{"compound": "an adatom of K on free-standing monolayer GaS", "method": "dielectric-dependent range-separated hybrid r²SCAN", "remark": "such values missed their lab check", "transition level above valence band (+1/0) [eV]": 3.32, "transition level below conduction band (+1/0) [eV]": 0.97, "transition level relative to the vacuum level (+1/0) [eV]": -4.02, "transition level above valence band (0/-1) [eV]": 3.48, "transition level below conduction band (0/-1) [eV]": 0.81, "transition level relative to the vacuum level (0/-1) [eV]": -3.85}
{"compound": "N-doped Pca2₁ ZrO2 with N substituting on 3.12% of the anion sublattice and compensating O vacancies on 1.56% of O sites", "system": "stress-free, Zr32O61N2 cell, uniform polarization reversal with oxygen crossing the cation planes, through Pbcm", "method": "r²SCAN+rVV10", "remark": "this method missed its lab check; real films switch at far lower fields", "intrinsic coercive field from the path's steepest slope (forward) [MV/cm]": 15.3, "intrinsic coercive field from the path's steepest slope (backward) [MV/cm]": 14.4}
{"compound": "dissociative (e,2e) ionization of gas-phase Mo(CO)(NO) to NO⁺ and neutral Mo(CO)", "method": "PBE0-D3(BJ)//ωB97X-D3(BJ)", "remark": "not checked against measurements; a ground state's spin is unsure", "thermochemical threshold energy at 0 K [eV]": 12.46}
{"compound": "W(110) + 3.5 F nm⁻² (terrace)", "system": "etch step *WF3 + *F → WF4(g) (the W is an adatom, and takes F from the terrace), 1.13 nm² cell", "method": "RPBE//r²SCAN+rVV10", "remark": "not checked against measurements; a structure isn't fully relaxed", "reaction energy (to the separated products) [eV]": 3.42, "desorption energy of the gaseous product [eV]": 3.23}
{"compound": "acid hydrolysis of the Si–N bond in the silicon nitride cluster model Si(NH2)2F-NHSiH3 by H3O⁺ in aqueous solution", "system": "6 further explicit waters, etchant at 1 mol/L, associative path", "method": "r²SCAN-D4/SMD//B3LYP-D4", "remark": "this method missed its lab check", "Gibbs energy of the reactant complex relative to the separated reactants (25 °C) [kJ/mol]": -1.1, "Gibbs energy of the first transition state relative to the separated reactants (Si-O forms, 25 °C) [kJ/mol]": 13.5, "Gibbs energy of the first intermediate relative to the separated reactants (adduct, 25 °C) [kJ/mol]": -26.2, "Gibbs energy of the second intermediate relative to the separated reactants (adduct, 25 °C) [kJ/mol]": -32.1, "Gibbs energy of the third transition state relative to the separated reactants (2 H transfers, 25 °C) [kJ/mol]": -38.4, "Gibbs energy of the third intermediate relative to the separated reactants (adduct, 25 °C) [kJ/mol]": -66.4}
{"compound": "perovskite CaTiO3:Hf (5 Hf_Ti per 8 f.u.)", "system": "one quasi-random cell, stress-free, space group P1, pseudocubic axes a ≤ b ≤ c", "method": "LDA", "remark": "not checked against measurements", "lattice constant a [Å]": 3.873, "lattice constant b [Å]": 3.876, "lattice constant c [Å]": 3.888, "volume per formula unit [Å³]": 58.33, "mean bond angle at the anions that join octahedra [degrees]": 147.4, "largest deviation of a cell angle from 90° [degrees]": 1.9}
{"compound": "a-SiO2 (4.1 OH/nm²)", "system": "reaction [C7H17NO2Si]H* + Ru(EtCp)2 → [C7H17NO2Si]Ru(EtCp)* + EtCpH (Ru(EtCp)2 = bis(ethylcyclopentadienyl)ruthenium) at a full inhibitor layer of (3-aminopropyl)triethoxysilane (bound by APTES + H* → SiC7H18NO2* + C2H6O; 1.4 per nm²), less one molecule per cell,, 1.45 nm² cell", "method": "optB88-vdW//r²SCAN+rVV10", "remark": "not checked against measurements; one patch of a glass that a learned potential made; other bonds change too; the slab has a lower form", "reaction energy (from the separated reactants to the adsorbed products) [eV]": 0.11}
{"compound": "bare Mo(110)", "system": "tricarbonyl(trimethylenemethane)ruthenium adsorbed on a full inhibitor layer of (dimethylamino)trimethylsilane (bound by SiMe3(NMe2) → SiC5H14N* + ½ H2; 2.0 per nm²), 1.54 nm² cell, gas at 10 Pa", "method": "transition-state theory on rev-vdW-DF2//r²SCAN+rVV10", "remark": "not checked against measurements; it binds more strongly between the inhibitors; its electronic state is in doubt; with estimated vibrations", "log10 of the equilibrium fractional coverage by the intact molecule, ignoring reactions (250 °C)": -12.3}
{"compound": "S substituting for Si at the coincidence interface of Pnma NiSi(010) with Ta-terminated WC-type TaN(0001)", "system": "most stable site, one solute atom per 1.42 nm², matched at 5:19 surface cells, rotated by 7.4°, TaN strained by 3.5% and -3%", "method": "r2SCAN", "remark": "an idealized interface, with no sites tried inside the TaN", "shortest S-Ni distance from the solute [Å]": 2.18, "shortest S-Ta distance from the solute [Å]": 2.44, "shortest S-Si distance from the solute [Å]": 3.00, "Bader charge of the S solute [e]": -1.02, "Voronoi volume of the S solute [Å³]": 12.8}
{"compound": "Si(100)-(2×1), with one OH and one H on each dimer, and every OH on the same side of the row", "system": "surface Si atom (bonded to H and 2 Si, and to C of the adsorbate; 1.4 Å below the adsorbate-free surface's top heavy atom) beside reacted MeCHO (inserted into a surface Si-Si bond), coverage 0.85 per nm²", "method": "r²SCAN ΔSCF on r²SCAN+rVV10 geometries", "remark": "other products may be lower", "core-level Si 2p3/2 binding energy (from the vacuum level of the adsorbate-free surface, calibrated to one measured line) [eV]": 103.95, "core-level Si 2p3/2 binding-energy shift (relative to the substrate's own line) [eV]": 0.38, "initial-state part of the Si 2p3/2 shift (relative to the substrate's own line) [eV]": -0.10, "final-state (screening) part of the Si 2p3/2 shift (relative to the substrate's own line) [eV]": 0.48}
{"compound": "WCl5 adsorbed on hydroxylated α-Al2O3(0001), with 15.3 bridging OH per nm²", "system": "coverage 0.73 per nm², intact", "method": "r²SCAN+rVV10", "remark": "at best metastable, as a reacted form is lower in r2SCAN+rVV10; a bond of the surface opens", "shortest bond from adsorbate W to surface O [Å]": 2.02, "shortest hydrogen bond (O-H···Cl, from the surface's H to the acceptor) [Å]": 2.17, "largest change in W-Cl bond length on adsorption [Å]": 0.123}
{"compound": "a single Ru adatom on Ta(110) with Pd in a quarter of its top layer", "method": "r²SCAN+rVV10", "remark": "this method missed its lab check on metal adatoms; the added element's arrangement is assumed", "adsorption energy from the free atom (negative if bound) [eV]": -6.269}
{"compound": "rearranged form of amorphous InGaZnO4 with OH, after adsorbing 3.4 HCl per nm²", "system": "removal of one surface atom as ZnCl2(g), 1.16 nm² cell", "method": "rev-vdW-DF2//r²SCAN+rVV10", "remark": "not checked against measurements; a rebuilt layer, which a real surface needn't reach; an upper bound; one patch of a glass that a learned potential made", "removal energy (at the easiest site found, with any ligands taken from the surface) [eV]": 2.09}
{"compound": "Dy2O3", "space_group": "Ia-3", "system": "interstitial Cu", "method": "DD-RSH-CAM", "remark": "a lower state may be missing; the carriers may be the host's own; less sure for a partly filled d or f shell; the host's gap may be too wide; this method missed its lab check", "transition level above valence band (+3/+2) [eV]": 0.58, "transition level below conduction band (+3/+2) [eV]": 6.16, "transition level above valence band (+2/+1) [eV]": 3.02, "transition level below conduction band (+2/+1) [eV]": 3.72, "transition level above valence band (+1/-1) [eV]": 5.84, "transition level below conduction band (+1/-1) [eV]": 0.90}
{"compound": "hydroxylated monoclinic HfO2(-111) with 2.3 terminal and 2.3 bridging OH/nm²", "system": "reaction O-Hf(MeCp)2(OMe)* + H2O → O-Hf(MeCp)2(OH)* + MeOH (co-reactant's ligand exchange; following O-H* + Hf(MeCp)2Me(OMe) → O-Hf(MeCp)2(OMe)* + CH4; the grafted Hf is bonded to one O of the surface), 1.31 nm² cell", "method": "r²SCAN+rVV10", "remark": "this method missed its lab check on barriers; a higher saddle may lie on the way; the barrier may be largely the molecule's release from another site", "activation barrier (from the adsorbed state) [eV]": 1.63, "transition-state energy (relative to the separated reactants) [eV]": 0.35, "reverse barrier (from the adsorbed products) [eV]": 0.93}
{"compound": "Y2Au2In", "space_group": "P4/mbm", "system": "r2SCAN structure", "method": "PBEsol", "mean Fermi velocity [×10⁵ m/s]": 4.82}